* hexagonal Sr₄Zn₃F₁₄ in P6̄2m, #189: r2SCAN (remark: signs depend on the cell's orientation) electronic contribution to the Pockels coefficient r11 0.04 pm/V
* monoclinic ZrAsO₄ in Cm, #8: r2SCAN (remark: signs depend on the cell's orientation) electronic contribution to the Pockels coefficient r33 -2.38 pm/V, electronic contribution to the Pockels coefficient r11 0.69 pm/V, electronic contribution to the Pockels coefficient r31 -0.65 pm/V, electronic contribution to the Pockels coefficient r53 -0.58 pm/V, electronic contribution to the Pockels coefficient r13 -0.28 pm/V, electronic contribution to the Pockels coefficient r62 -0.12 pm/V
* Ge2B2O5 in P1: r2SCAN (remark: signs depend on the cell's orientation) electronic contribution to the Pockels coefficient r11 -0.27 pm/V, electronic contribution to the Pockels coefficient r23 -0.03 pm/V, electronic contribution to the Pockels coefficient r21 0.43 pm/V, electronic contribution to the Pockels coefficient r33 0.31 pm/V, electronic contribution to the Pockels coefficient r32 0.04 pm/V, electronic contribution to the Pockels coefficient r52 -0.22 pm/V
* Ca3La3(BO3)5 in P63mc: r2SCAN (remark: signs depend on the cell's orientation) electronic contribution to the Pockels coefficient r13 0.13 pm/V, electronic contribution to the Pockels coefficient r33 -0.58 pm/V, electronic contribution to the Pockels coefficient r51 0.13 pm/V
* orthorhombic Ca₂ZnP₂ in Cmc2₁, #36: r2SCAN (remark: signs depend on the cell's orientation) electronic contribution to the Pockels coefficient r23 0.33 pm/V, electronic contribution to the Pockels coefficient r51 -0.20 pm/V, electronic contribution to the Pockels coefficient r33 0.76 pm/V, electronic contribution to the Pockels coefficient r13 -0.20 pm/V, electronic contribution to the Pockels coefficient r42 0.32 pm/V
* rhombohedral Zn₃Ga₂Se₆ in R3, #146: r2SCAN (remark: signs depend on the cell's orientation) electronic contribution to the Pockels coefficient r33 -3.60 pm/V, electronic contribution to the Pockels coefficient r51 1.06 pm/V, electronic contribution to the Pockels coefficient r13 1.10 pm/V, electronic contribution to the Pockels coefficient r11 -0.50 pm/V, electronic contribution to the Pockels coefficient r41 0.00 pm/V, electronic contribution to the Pockels coefficient r22 -0.01 pm/V
* orthorhombic cadmium diphosphide in Pna2₁, #33: r2SCAN (remark: signs depend on the cell's orientation) electronic contribution to the Pockels coefficient r42 1.30 pm/V, electronic contribution to the Pockels coefficient r33 1.27 pm/V, electronic contribution to the Pockels coefficient r23 1.35 pm/V, electronic contribution to the Pockels coefficient r51 -0.65 pm/V, electronic contribution to the Pockels coefficient r13 -0.71 pm/V
* orthorhombic BaSrSiO₄ in P2₁2₁2₁, #19: r2SCAN (remark: signs depend on the cell's orientation) electronic contribution to the Pockels coefficient r63 0.10 pm/V, electronic contribution to the Pockels coefficient r52 0.10 pm/V, electronic contribution to the Pockels coefficient r41 0.10 pm/V
* monoclinic AgGaTeSe in Cc, #9: r2SCAN and r2SCAN+rVV10 (remark: signs depend on the cell's orientation) electronic contribution to the Pockels coefficient r42 -5.16 pm/V, electronic contribution to the Pockels coefficient r51 4.91 pm/V, electronic contribution to the Pockels coefficient r23 -5.20 pm/V, electronic contribution to the Pockels coefficient r13 4.95 pm/V, electronic contribution to the Pockels coefficient r53 1.59 pm/V, electronic contribution to the Pockels coefficient r31 1.53 pm/V
* sulvanite-type Cu3TaSe4 in P-43m: r2SCAN (remark: signs depend on the cell's orientation) electronic contribution to the Pockels coefficient r41 0.81 pm/V
* orthorhombic digallium pentatelluride in Cmc2₁, #36: r2SCAN and r2SCAN+rVV10 (remark: signs depend on the cell's orientation) electronic contribution to the Pockels coefficient r33 9.83 pm/V, electronic contribution to the Pockels coefficient r13 2.49 pm/V, electronic contribution to the Pockels coefficient r51 3.89 pm/V, electronic contribution to the Pockels coefficient r42 0.03 pm/V, electronic contribution to the Pockels coefficient r23 0.03 pm/V
* rhombohedral BiMg₂GaO₆ in R3, #146: r2SCAN (remark: signs depend on the cell's orientation) electronic contribution to the Pockels coefficient r13 -0.23 pm/V, electronic contribution to the Pockels coefficient r11 -1.07 pm/V, electronic contribution to the Pockels coefficient r22 1.23 pm/V, electronic contribution to the Pockels coefficient r33 -2.51 pm/V, electronic contribution to the Pockels coefficient r51 -0.23 pm/V, electronic contribution to the Pockels coefficient r41 0.00 pm/V
* orthorhombic Ag₂MgGeS₄ in Pmn2₁, #31: r2SCAN (remark: signs depend on the cell's orientation) electronic contribution to the Pockels coefficient r33 -1.89 pm/V, electronic contribution to the Pockels coefficient r23 0.66 pm/V, electronic contribution to the Pockels coefficient r42 0.66 pm/V, electronic contribution to the Pockels coefficient r51 -0.14 pm/V, electronic contribution to the Pockels coefficient r13 -0.16 pm/V
* Cu4TiS4 in I-42m: r2SCAN (remark: signs depend on the cell's orientation) electronic contribution to the Pockels coefficient r41 -5.20 pm/V, electronic contribution to the Pockels coefficient r63 -5.17 pm/V
* ullmannite-type BiIrS: r2SCAN (remark: signs depend on the cell's orientation) electronic contribution to the Pockels coefficient r41 1.05 pm/V
* cubic ordered ZnTe₀.₂₅Se₀.₇₅ in P4̄3m, #215: r2SCAN and r2SCAN+rVV10 (remark: signs depend on the cell's orientation) electronic contribution to the Pockels coefficient r41 2.36 pm/V